| compound | symmetry | functional | result |
|---|---|---|---|
| scandium niobate (ScNbO4) | I-4 | DFT-r2SCAN | ε∞ 5.15; frequency of the lowest-lying optic mode at the zone centre 67 cm^-1; highest Γ-point phonon frequency including LO–TO splitting 844 cm^-1 |
| Sr2SiSe4 | P21 | DFT-r2SCAN | ε∞ 5.07 |
| ordered Na1.5Li0.5CO3 | C2/m | DFT-r2SCAN | ε∞ 2.35; frequency of the lowest-lying optic mode at the zone centre 72 cm^-1; highest Γ-point phonon frequency including LO–TO splitting 1577 cm^-1 |
| potassium bifluoride (KHF2) | Pa-3 | DFT-r2SCAN | ε∞ 1.75 |